Calculated properties

When a free-standing (001) film of 7 cation layers cut from polar orthorhombic (Pca21) ZrO2 (polar axis c, bare, faces named by its polarization as cut) is calculated with PBEsol on r²SCAN+rVV10 geometries (remark: not checked against measurements; the film left that phase as it relaxed, and what it became depends on the search), the vacuum level (VL) offset of the +P face with respect to the −P face is 0.02 eV.
We ran HSE06 on r²SCAN geometries on a Zn atom (bonded to 4 O; 3.22 Å from the defect) at an O vacancy with one H 2.6 Å away (charge +1; as H on metal; the missing O was bonded to 1 In and 3 Zn; the metals nearest to the vacant site are Zn at 2.4 Å, Zn at 2.6 Å, Zn at 2.7 Å, In at 2.9 Å and Zn at 3.1 Å) in amorphous In-Zn mixed oxide with a molar In-to-Zn ratio of 1:5 (remark: such values missed their lab check; a learned potential made the glass; includes a lasting rearrangement of the glass) and found that its nuclear quadrupole coupling constant C_Q of ⁶⁷Zn is -12.0 MHz.
We ran TASK on nitrogen interstitial near the heterointerface of an amorphous HfO2 film on amorphous InGaZn4O7 (0.6 Å into the amorphous HfO2 from interface 2, bonded to 3 O at charge +5, bonded to 1 Hf + 1 In + 1 O + 1 Zn at charge -1) (remark: one site in one model; includes a wider rearrangement of the stack; not converged with the cell's size; its depth differs with its charge; the same calculation in HSE06 missed its lab check) and found that its (+5/+4) charge transition level above the a-InGaZn4O7 VBM is 0.63 eV, its (+4/+3) charge transition level above the a-InGaZn4O7 VBM is 0.59 eV and its (+3/+2) charge transition level above the a-InGaZn4O7 VBM is 0.90 eV.
We ran rev-vdW-DF2 on SiClN(CH3)2* → N(CH3)2* + SiCl* on the Ni/Si-terminated NiSi(010) surface (b < a < c) (remark: not checked against measurements) and found that its ΔE_r (each adsorbed species calculated separately) is 0.15 eV.